{"compound": "Σ3 (44-5)/(-2-27)[1-10] asymmetric tilt grain boundary in fcc Ir", "method": "r2SCAN meta-GGA", "remark": "not checked against measurements", "work of separation per unit area [J m-2]": 4.57}